DFT results

| Formula | System | Method | Remark | Result |
|---|---|---|---|---|
| oxidative attack of H₂O₂ on the Si–Ge bond of the SiH₂F–GeH₃ cluster model of SiGe in water | 3 extra explicit H2O, [etchant] = 1 M, multistep oxidation pathway | r²SCAN-D4/SMD//B3LYP-D4 | this method missed its lab check; ωB97M-V's barriers for Ge and SiGe are far above those from measured etch rates | activation free energy at 25 °C (largest rise from the reactants or any earlier minimum) 32.7 kJ mol⁻¹; log10 of the Eyring rate constant per bond (s⁻¹) at 25 °C and 1 M etchant 7.1 |
| gaseous RuCl2(NH2) | name: amidodichlororuthenium | ωB97M-V//ωB97X-D3(BJ) | not checked against measurements; spin-contaminated | vertical EA 1.88 eV |
| W(110), with half a layer of O in threefold hollows (2×1) | reaction Hf(NMe2)4 → C8H23HfN4* + H* (by C-H scission, on the surface's metal atoms; Hf(NMe2)4 = tetrakis(dimethylamido)hafnium), 1.13 nm² cell | optB88-vdW//r²SCAN+rVV10 | not checked against measurements | energy of the adsorbed products relative to the separated reactants -2.46 eV |
| gas-phase dissociative electron attachment e⁻ + HfH(iPr)3 → Hf(iPr)3 + H⁻ | - | PBE0-D3(BJ)//ωB97X-D3(BJ) | not checked against measurements | 0 K thermochemical threshold energy 2.87 eV |